{"compound": "ordered HfS1.25Se0.5Te0.25", "space_group": "Cm", "system": "Vac(Hf)⁰ (next to 3 S, 1 Se and 2 Te), 24-atom cell, chemical potentials of the pure elements", "method": "r2SCAN+rVV10", "remark": "doubtful: the cell, or its vacuum, may be too small for this result", "defect formation energy [eV]": 5.4}
{"compound": "Al4Co2Ir", "space_group": "R-3m", "system": "Co(Ir)⁰, 28-atom cell, chemical potentials of the pure elements", "method": "DFT-HSE06", "remark": "doubtful: it includes the strain energy of another functional's geometry", "defect formation energy [eV]": 1.7}
{"compound": "TaHf4SSe9", "space_group": "P1", "system": "Vac(Se)⁰ (site 9 of 9), 30-atom cell, chemical potentials of the pure elements", "method": "rVV10", "defect formation energy [eV]": 3.0}
{"compound": "FePd2Cu", "space_group": "P4/mmm", "system": "neutral Pd vacancy, 32-atom cell, from the pure elements", "method": "SOGGA11", "remark": "doubtful: it includes the strain energy of another functional's geometry", "defect formation energy [eV]": 1.2}